DFT results

According to r2SCAN, LiAgMn2TiSe6 [P312] has a magnetic moment of 0.7 μB per atom. At the r2SCAN level, the CoPtZn2(110) surface [Fm-3m] (6.2 Å film) shows a magnetic moment of 0.5 μB per atom. At the PBEsol level, LaNdAl2O2Se4 [Cm] shows a magnetic moment of 0.3 μB per atom. At the HISS level, BaEu2Cu6Al3 [C2/m] shows a magnetic moment of 1.3 μB per atom. At the HSE06 level, MnCo2Zn [Fm-3m] shows a magnetic moment of 1.7 μB per atom. At the r2SCAN level, the H2V2O5(100) surface [C2/m] (17.9 Å film) shows a magnetic moment of 0.2 μB per atom. At the r2SCAN level, a (001) slab of EuMoO4 (europium(II) molybdate) [I41/a] (5.8 Å film) shows a magnetic moment of 1.2 μB per atom. According to r2SCAN, NiAgCu4 [P-3m1] has a magnetic moment of 0.1 μB per atom. At the r2SCAN level, a (100)-oriented slab of BaMnFeP2 (about 8 Å thick) (remark: doubtful) shows a magnetic moment of 0.6 μB per atom. According to MGGAC, VSnGe [P3212] has a magnetic moment of 0.3 μB per atom. According to r2SCAN, Co3Pt2Cu7 [P2/m] has a magnetic moment of 0.5 μB per atom. According to BEEF-vdW, the (110) surface of CoNiZn2 [Fm-3m] (6.0 Å film) has a magnetic moment of 0.3 μB per atom.